DFT results

crystal, space group, system, functional, result
potassium monophosphide, "P212121, no. 19", -, r²SCAN, Kurtz–Perry effective second-harmonic generation coefficient dKP 2.69 pm/V; maximum second-order NLO coefficient d for co-polarized fundamental and SH waves 3.68 pm/V; nonlinear optical Miller delta δM 0.026 pm/V
Y2ZnSe4, Fd-3m, -, r2SCAN+rVV10, average on-site force constant of Y 131 N/m; average on-site force constant of Zn 72 N/m; average on-site force constant of Se 102 N/m
lithium cobalt phosphate, "C2/c, no. 15", -, r2SCAN+U, first-neighbor distance r(P–O) 1.52 Å; first-neighbor distance r(Li–O) 1.95 Å; first-neighbor distance r(Co–O) 2.04 Å
Er2Cu(SO4)2(TeO3)2, "P-1, no. 2", temperature: 300 K, r²SCAN, "lattice component of thermal conductivity (κl) 2.3 W m⁻¹ K⁻¹; isotopically pure lattice thermal conductivity 2.3 W m⁻¹ K⁻¹; lattice thermal conductivity at a grain size of 100 nm 1.8 W m⁻¹ K⁻¹; thermal diffusivity due to phonons 1.0 mm²/s; CV 2.24 MJ/(m³ K); anharmonic linewidth/frequency (heat-capacity-weighted, %) 2.5"